Computed values

Within r2SCAN, tetragonal Ti$_2$TaGe$_2$ (P4/mbm) is found to have an elastic constant (C11) of 317 GPa, an elastic constant (C12) of 111 GPa, an elastic constant (C13) of 107 GPa, an elastic constant (C33) of 213 GPa, an elastic constant (C44) of 111 GPa and an elastic constant (C66) of 102 GPa.